DFT results

Formula  Symmetry  System  Method  Calculated minimum vertical band gap [eV]  experiment
Rb2NiTe2  Immm  -  DFT-HSE06  2.217  -
rock-salt magnesium selenide  -  -  PBEsol+D3  2.659  MgSe (zinc blende, F-43m): band gap 4.05 eV (300 K)
Hf3ZrSe8  C2/m  -  HSE06@PBE  1.404  -
anatase hafnium oxide(100)  -  thickness t = 6.0 Å  DFT-PBEsol  4.072  bulk HfO2 (phase not stated): smallest direct gap 5.9 eV